Computed values

LaNbS4 [I4_1/a]
functional: MACE-MPA-0 (machine-learned potential)
lowest Γ-point phonon frequency excluding acoustic modes (imaginary reported as negative): 59.07 cm^-1

InB3P4 [P-4m2]
functional: MACE-MPA-0 (machine-learned potential)
lowest Γ-point phonon frequency excluding acoustic modes (imaginary reported as negative): 74.24 cm^-1

ordered BaHf0.5Zr0.5O3 [Fm-3m], (001)-plane biaxial strain: -2%
functional: DFT-PBEsol
lowest Γ-point phonon frequency excluding acoustic modes (imaginary reported as negative): -109.5 cm^-1

Sb3Se2 [R-3m], -1.2% biaxial strain in the (0001) plane
functional: DFT-PBEsol
lowest Γ-point phonon frequency excluding acoustic modes (imaginary reported as negative): 43.21 cm^-1

T′-phase La2CuO4, (110)-plane biaxial strain: +3%
functional: DFT (r2SCAN)
lowest Γ-point phonon frequency excluding acoustic modes (imaginary reported as negative): 102.6 cm^-1

AgMgBO3 [P-1]
functional: SevenNet-0 (machine-learned potential)
lowest Γ-point phonon frequency excluding acoustic modes (imaginary reported as negative): 59.84 cm^-1

CdPb2I6 [C2/m], on the lattice of MgPb2I6
functional: r2SCAN+rVV10
lowest Γ-point phonon frequency excluding acoustic modes (imaginary reported as negative): 15.93 cm^-1

PbHg3Se2Te2 [Cm]
functional: PET-OMat-S (machine-learned potential)
lowest Γ-point phonon frequency excluding acoustic modes (imaginary reported as negative): 14.79 cm^-1

Ga4BAs5 [I-4m2], -2% uniaxial strain along [100]
functional: GFN1-xTB (tight binding)
lowest Γ-point phonon frequency excluding acoustic modes (imaginary reported as negative): 40.33 cm^-1

ordered In2Sb0.5P0.5Bi [I-4]
functional: MACE-MPA-0 (machine-learned potential)
lowest Γ-point phonon frequency excluding acoustic modes (imaginary reported as negative): 34.97 cm^-1

SrCuAsF [P4/nmm], applied [100]–[001] shear of +2.25%
functional: DFT (r2SCAN)
lowest Γ-point phonon frequency excluding acoustic modes (imaginary reported as negative): 63.68 cm^-1

ordered W0.5Mo0.5O3 [R3m], under 6 GPa pressure
functional: revPBE0
lowest Γ-point phonon frequency excluding acoustic modes (imaginary reported as negative): -83.79 cm^-1